Simulation summary

* orthorhombic Zr3PbO(130) [Cmcm], outermost layer Pb, subsurface 3 Zr: DFT-r2SCAN surface energy γ 1.02 J/m²
* NaFeMo2O8 [C2/c], (100) surface, ending in O over MoO and O: r²SCAN+U surface energy γ 0.58 J/m²
* ThCr2Si2-type LaCo2Si2(103) [I4/mmm], outermost layer Co, subsurface Si: DFT-r2SCAN surface energy γ 1.40 J/m²
* orthorhombic tantalum(IV) oxide(302) [Pbca], outermost layer 0.125 O (out of TaO2), subsurface a half-occupied layer of TaO2, TaO1.875 (out of TaO2) and TaO2: DFT-r2SCAN surface energy γ 1.70 J/m²
* rhombohedral La7Mo7O30(11-20) [R-3], outermost layer O, subsurface O and La: r²SCAN+U surface energy γ 0.47 J/m²
* monoclinic InSbS(100) [C2/m], outermost layer S, subsurface Sb: r²SCAN+rVV10 surface energy γ 0.16 J/m²
* cubic zirconium monoarsenide(111) [Fm-3m], outermost layer a half-occupied layer of Zr, subsurface As: DFT-r2SCAN surface energy γ 1.70 J/m²
* ZnScRhO4 [Imma], (110) surface, ending in half a plane of Zn over 2 O: DFT-r2SCAN surface energy γ 1.52 J/m²